First-principles data

GaN, silicon on the nitrogen site (Si(N)); HSE06; nearest-neighbour Si–Ga distance, charge state 0 2.21 Å; off-center distance of the Si dopant, charge state 0 0.08 Å; nearest-neighbour Si–Ga distance, charge state -1 2.17 Å; off-center distance of the Si dopant, charge state -1 0.05 Å